Calculated properties

Q: What does the study of adsorption in BEEF-vdW (on RPBE's structures) give for the (001) surface of Fe10Pd17Al3 (space group Cmmm)?
A: The spread of the adsorption energy of O over BEEF-vdW's ensemble is 0.39 eV.

Task: estimate the the study of adsorption in BEEF-vdW (on RPBE's structures) result for the 1T-TaSe2(0001) surface (slab: large).
Answer: spread of the adsorption energy of O over BEEF-vdW's ensemble 0.11 eV, spread of the adsorption energy of OOH over BEEF-vdW's ensemble 0.30 eV and spread of the adsorption energy of O less that of OOH over BEEF-vdW's ensemble 0.19 eV

Task: estimate the the study of adsorption in BEEF-vdW (on RPBE's structures) result for the Mn(110) surface (space group I-43m).
Answer: spread of the adsorption energy of O over BEEF-vdW's ensemble 0.30 eV

Q: What does the study of adsorption in BEEF-vdW (on RPBE's structures) give for the (001) surface of Sc15Hf6Hg4Cd2B36 (space group C2/m) (slab: large)?
A: The spread of the adsorption energy of O over BEEF-vdW's ensemble is 0.24 eV.

Task: estimate the the study of adsorption in BEEF-vdW (on RPBE's structures) result for the (111) surface of MgPt2Sn3 (space group Pn-3m) (slab: large).
Answer: spread of the adsorption energy of O over BEEF-vdW's ensemble 0.65 eV, spread of the adsorption energy of CO over BEEF-vdW's ensemble 0.15 eV and spread of the adsorption energy of O less that of CO over BEEF-vdW's ensemble 0.76 eV